Simulation summary

compound; space group; case; functional; remark; result
Si(100)-(2×1) surface with every surface dimer terminated by one F per atom; -; "etch step (*Ge)SiF3 + *Ge-F → *Ge + *Ge + SiF4(g) (SiF4 leaving, with a neighbour's F; once the site has reacted with 2 F2; Ge in place of three of the site's Si neighbours), 1.18 nm² slab cell"; r²SCAN+rVV10; not checked against measurements; reaction energy to the adsorbed products, before desorption -0.51 eV
In-Zn-O in the amorphous phase (In:Zn at. ratio 1:1); -; "In atom (bonded to 5 O; 3.10 Å from the defect) at interstitial H (charge +1; as a hydroxyl; nearest metals Zn at 2.5 Å, Zn at 2.5 Å, In at 2.8 Å, In at 2.9 Å and In at 3.1 Å)"; r2SCAN; "not checked against measurements; a learned potential made the glass; without the cell's charged background, about 0.2 eV higher per unit of positive charge; with the core hole its sign may differ"; "In 1s binding energy shift without final-state effects, relative to the In average in the defect-free film 0.18 eV; initial-state ΔBE(In 1s) vs. the same atom without the defect 0.03 eV"
zinc-blende aluminum arsenide; F-43m; Ge(As); HSE06; not checked against measurements; emission FWHM at 300 K for electron capture in charge state 0 0.34 eV
In-Ga-O in the amorphous phase (In:Ga at. ratio 1:1); -; "O atom (bonded to 2 In and 1 Ga; 3.09 Å from the defect) at an O vacancy holding one H (charge -1; as H on metal; the missing O was bonded to 3 In and 1 Ga; nearest metals In at 2.0 Å, Ga at 2.1 Å, In at 2.2 Å, In at 2.4 Å and Ga at 3.2 Å)"; LAK on r²SCAN geometries; "such values missed their lab check; a learned potential made the glass; it may ionize in a larger cell; metals trap two of the electrons, and in HSE06 such forms are almost never as stable as charge +1"; oxygen-17 quadrupolar coupling C_Q 5.13 MHz
(001) slab of ZrO2 in the monoclinic P21/c phase between shorted W(110) capacitor plates; -; 8 cation planes thick, clamped to the polar phase's lattice, twofold axis a along the polar phase's long axis, bcc W strained to fit the film, abrupt single-domain model; LDA on r²SCAN+rVV10 geometries; not checked against measurements; magnitude of the out-of-plane electric field in the film 0.0 MV/cm
Mo_5 cluster on α-cristobalite SiO2(101) functionalized with Cl at 4.9 per nm²; -; lowest in energy among the heaped or upright isomers; r²SCAN+rVV10; -; "shortest Mo-Mo bond length in the cluster 2.22 Å; shortest adsorbate–O(surface) distance 2.51 Å; Bader charge transfer from the cluster to the support (positive when the cluster loses electrons) 0.22 e; sum of the Hirshfeld spin moments of the cluster atoms 0.0 Bohr magnetons; metal–support adhesion energy of the whole cluster, with the free cluster held in its adsorbed shape (positive if bound) 1.58 eV"
Hf0.5Zr0.5O2 (Pca2₁) doped with Sn at 18.8% of the cation sublattice; -; fully relaxed, one Hf13Zr13Sn6O64 SQS, uniform shift-across (SA) switching path through Pbcm, O passing through the cation planes; PBEsol; not checked against measurements; "ferroelectric switching barrier 149.3 meV per formula unit; ΔE(reversed − initial), same dopant site occupancy 2.0 meV per formula unit; spontaneous polarisation along c, taken as half the switched charge 73.5 μC cm⁻²"
AlH3(NMe3) adsorbed on bare Ru(0001); -; coverage 0.99 per nm², intact; rev-vdW-DF2; the same calculation in r2SCAN+rVV10 missed its lab check; adsorption energy, defined as E(adsorbate/surface) − E(surface) − E(free adsorbate) -4.17 eV
wz-GaN with Sc on 16.7% of all cation sites, added plane by plane to adjacent (0001) layers; -; σ = 0, Ga40Sc8N48 cell, uniform +P → layered hexagonal → −P switching; LDA; "the same calculation in r2SCAN+rVV10 missed its lab check; real films switch at far lower fields"; "homogeneous-switching coercive field from the path's steepest slope, forward 37.0 MV/cm; intrinsic coercive field from the maximum slope of the switching path, backward 37.0 MV/cm"
amorphous InGaZnO4 of low density (5.53 g/cm³); -; "H atom (neighbours Zn at 1.78 Å (which has 4 O), Zn at 1.80 Å (4 O); nearest O at 2.46 and 2.51 Å) with the most spin in its sphere at interstitial H (charge 0; as H on metal; nearest metals Zn at 1.8 Å, Zn at 1.8 Å, Zn at 2.5 Å, Zn at 2.6 Å and Ga at 2.8 Å)"; r2SCAN; "a learned potential made the glass; the structure isn't a minimum in HSE06; this form is never the stable one in HSE06"; "¹H isotropic hyperfine parameter a 746 MHz; smallest-magnitude principal value of the ¹H hyperfine tensor 745 MHz; second-strongest principal hyperfine coupling to the hydrogen-1 nucleus 747 MHz; strongest principal hyperfine coupling to the hydrogen-1 nucleus 748 MHz"
clean monoclinic HfO2(-111) surface; -; recoil ejection of Hf from the surface, Hf bonded to 6 O atoms of the slab and 0.91 Å lower than the highest atom, initial velocity along the outward normal, 1.31 nm² supercell, T = 0 K; r²SCAN molecular dynamics; "not checked against measurements; may be off, as the trajectory didn't conserve energy well; it probably has to squeeze past another atom"; threshold recoil energy (at which the Hf leaves as HfO2) 16.9 eV
Σ9(114)[1-10] STGB in an fcc iridium bicrystal; -; -; PBEsol + Landauer transport; "the same calculation in r2SCAN missed its lab check; a lower structure may exist"; "specific resistance 0.547 fΩ m²; mean reflection coefficient for electrons 53.0 %; Landauer–Büttiker conductance per unit area 0.9695 ×10¹⁵ S/m²"
gas-phase dissociation [(GaH3)2]⁻ (rearranged) → GaH3⁻ + GaH3; -; -; ωB97M-V//ωB97X-D3(BJ); not checked against measurements; 0 K dissociation energy 1.37 eV
the gas-phase reaction Al(CH3CH(CH3)O)(CH3)2 + Si(NH2)4 → Al(CH3CH(CH3)O)(CH3)(NH2) + Si(CH3)(NH2)3; -; "second reactant: a molecular model of an amino group; surface modeled: silicon nitride"; ωB97X-D3(BJ); -; "d(Al–N) of the new bond in the first product 1.78 Å; MBO(Al–N) for the new bond in the first product 1.18; net atomic charge of Al in the first product by Hirshfeld partitioning 0.60 e; length of the newly formed Si–C bond in the second product 1.87 Å; Mayer bond index for the Si-C bond formed in the second product 1.12; Hirshfeld charge on Si in the second product 0.45 e"
gas-phase reaction GaH2(nPr) → GaH3 + propene; -; -; ωB97M-V//PBE0-D3(BJ); this method missed its lab check; "one-step activation enthalpy at 298 K 124.0 kJ mol⁻¹; single-step Gibbs free energy barrier at 298 K and 1 bar 129 kJ mol⁻¹; single-step Gibbs free energy barrier at 500 K and 1 bar 132 kJ mol⁻¹; single-step Gibbs free energy barrier at 700 K and 1 bar 135 kJ mol⁻¹"
Hf (hafnium); P63/mmc; interstitial H (H(i)) diffusion, tunneling neglected, fastest direction, almost isotropic, at 1 bar H2, assuming a dilute solution and no compound formation; RPBE + harmonic transition-state theory on rescaled r²SCAN geometries and vibrations; the same calculation in r2SCAN missed its lab check on activation energies; "log₁₀[Φ/(atoms m⁻¹ s⁻¹)] at 400 °C 17.6; log₁₀[Φ/(atoms m⁻¹ s⁻¹)] at 800 °C 18.3"
RuAl (ruthenium aluminide); Pm-3m; triaxial tension, σ_1 = σ_2 = σ_3; RPBE; past the first instability in r2SCAN; "mean stress σ_m in hydrostatic tension at 12% mean normal strain 30.5 GPa; mean stress σ_m in hydrostatic tension at 14% mean normal strain 31.1 GPa; mean stress σ_m in hydrostatic tension at 16% mean normal strain 31.1 GPa; mean stress σ_m in hydrostatic tension at 18% mean normal strain 30.5 GPa; mean stress σ_m in hydrostatic tension at 20% mean normal strain 29.6 GPa"
Cu (copper); Fm-3m; (111)[11-2] shear superimposed on a constant hydrostatic tensile stress of 2 GPa, other stress components relaxed, stress and strain relative to the hydrostatic state; PBEsol; not checked against measurements; "theoretical shear strength at the first true-stress peak 2.41 GPa; shear strain (engineering) at peak stress 14 %"
gaseous trimethylphosphine (PMe3); -; P atom (bonded to 3 C), isolated molecule; r²SCAN ΔSCF on r²SCAN+rVV10 geometries; -; "P 2p3/2 photoelectron peak position on a vacuum-referenced binding-energy scale calibrated with one experimental line 135.84 eV; P 2p3/2 core-level shift with respect to P bound to 3 H atoms in gaseous PH3 -1.20 eV; P 2p3/2 XPS shift due to initial-state effects, relative to P with 3 bonded H neighbors in PH3 vapor -0.45 eV; final-state term of ΔBE(P 2p3/2) vs. gas-phase PH3 (reference P bonded to 3 H) -0.75 eV"
the reaction SiHBr* → SiH* + Br* on Si-terminated C49-TiSi2(021) (axes a < c < b); -; -; r²SCAN+rVV10//rev-vdW-DF2; not checked against measurements; reaction energy relative to isolated adsorbed species, without coadsorbate interactions -0.75 eV
wurtzite InN; P63mc; B on In's site; DD-RSH-CAM; this charge state isn't settled; "minimum B–N interatomic distance in charge state +4 1.46 Å; magnitude of the B displacement from its lattice site for defect charge +4 0.70 Å; minimum B–N interatomic distance in charge state +3 1.44 Å; magnitude of the B displacement from its lattice site for defect charge +3 0.81 Å; minimum B–N interatomic distance in charge state +1 1.53 Å; magnitude of the B displacement from its lattice site for defect charge +1 0.62 Å"
tetragonal (P42/nmc) Hf0.5Zr0.5O2:Sr with Sr at a cation-site fraction of 6.25% and compensating V_O at an O-site fraction of 3.12%; -; polar-phase (001) in-plane lattice, ε_∥ = 0%, this phase in its lowest-energy epitaxial orientation, single quasirandom Hf15Zr15Sr2O62 supercell; r2SCAN; "not checked against measurements; the tetragonal cell is distorted, and is tetragonal only on average"; "shortest lattice parameter of the pseudocubic cell 5.058 Å; median of the three pseudocubic lattice parameters 5.118 Å; longest pseudocubic lattice constant 5.290 Å"
W-on-Ga substitutional defect near the amorphous HfO2/amorphous InGaZnO4 heterointerface; -; 2.8 Å into the a-InGaZnO4 from interface 1; r2SCAN; "one site in one model; one charge is only metastable; the glass itself may hold the carrier; the same calculation in HSE06 missed its lab check"; "ε(+3/+2) − E_VBM, a-InGaZnO4 1.93 eV; ε(+3/+1) − E_VBM, a-InGaZnO4 1.86 eV; ε(+2/+1) − E_VBM, a-InGaZnO4 1.80 eV"
amorphous In2O3; -; "In atom (bonded to 6 O; 2.62 Å from the defect) at an O vacancy holding two H (charge +2; as one H on metal and a hydroxyl; the missing O was bonded to 4 In; nearest metals In at 2.0 Å, In at 2.3 Å, In at 2.4 Å, In at 3.0 Å and In at 3.7 Å)"; LAK on r²SCAN geometries; "such values missed their lab check, which had only other elements; a learned potential made the glass"; ¹¹⁵In C_Q -184 MHz